DFT results

B33 NiTi, ε_biax = -1% in the (001) plane by HSE (remark: without LO-TO splitting) -> highest zone-center phonon frequency 265 cm-1
BaZnAsI [R-3m] by mTASK -> hole mass (harmonic mean over directions) 0.405 m_e
Ag2SnSe2Te [Cmc21] by r²SCAN (remark: doubtful: the gap is so narrow that the bands may be inverted) -> mean electron effective mass 0.05 m_e
Cr3MnSn2 [P4mm] by MACE-MPA-0 (machine-learned potential) (remark: without LO-TO splitting) -> highest zone-center phonon frequency 207 cm-1